DFT results

[HSE06] Pb5HgS6 [C2/m]: a-axis lattice constant = 7.263 angstrom, b = 12.40 angstrom, unit-cell edge length c = 7.303 angstrom, ρ_calc = 7.679 g/cm³, average nearest-neighbor distance = 2.823 angstrom, interaxial angle β in the conventional cell = 110.0 deg